ZnNbHf2 in P4/mmm, No. 123; MS-B86bl; volume per atom: 18.8 A^3/atom